Computed values

## V2MgSr2O8 (R-3m)
DFT-HSE06 results
enthalpy of formation: -2.8 eV atom⁻¹

## BiKSe2 (R3m), neutral Va_Se defect (site 1 of 2), 28-atom cell, chemical potentials of the pure elements
PBEsol+D3 results
remark: doubtful: it includes the strain energy of another functional's geometry
formation energy E_f: 2.4 eV

## TaZr2Se6 (R-3), 2D sheet, 2-layer stack
r2SCAN+D3(BJ) results
avg. NN distance r_NN: 2.621 Å
distance between the outermost atomic planes: 9.408 Å
mean interlayer d-spacing: 6.209 Å

## SnGe5 (P-3m1), neutral Va_Ge defect (site 5 of 5), 36 atoms/cell
DFT-PBEsol results
density of electronic states g(E) within roughly 0.4 eV on either side of the Fermi level: 0.224 states/eV per atom

## TaVMoC2 (R3m), (11-20) surface, 9.1 Å film
HISS+SOC results
computed band gap: 0.0 eV

## (110)-oriented Al3FeSc4 surface (P4/mmm), 9.1 Å slab
DFT-HSE06 results
remark: doubtful
electron work function: 3.8 eV

## SnZrSSe3 (Pm)
SevenNet-0+D3(BJ) (machine-learned potential) results
incompressibility: 31 GPa

## ordered In0.75Al0.25N (Pc), C_N defect (site 4 of 4), 1-in-16 replacement
DFT-PBEsol results
remark: doubtful: the moment doesn't fit the electron count, so bands are partly filled on this k-mesh
total spin moment per cell: 0.850 μ_B
highest spin moment of any atom: 0.240 μ_B

## (11-20)-oriented BeK4P2 surface (R-3m), 8.3 Å slab
DFT-HSE06 results
IP: 3.0 eV

## Hf5Te4 (I4/m)
MACE-MPA-0 (machine-learned potential) results
enthalpy of formation: -0.7 eV atom⁻¹

## CuAu3Ba2As4 (C222), Sb_As defect (site 3 of 3), 1-in-12 replacement
DFT-PBEsol results
density of electronic states g(E) within roughly 0.4 eV on either side of the Fermi level: 0.357 states/eV per atom

## Cu3AlW10Ti2 (Fmm2)
DFT-PBEsol results
density of electronic states g(E) within roughly 0.4 eV on either side of the Fermi level: 0.955 states/eV per atom
G_VRH: 98.87 GPa
polycrystalline Young's modulus (Hill): 261.9 GPa
highest phonon frequency at q = 0 for the cell used in the calculation: 362.4 cm^-1
ΔH_mix relative to TiW5Al2 (P-4m2) and TiW5Cu2 (P-4m2): 12.24 meV atom⁻¹
Poisson's ratio from the Hill-averaged bulk and shear moduli: 0.325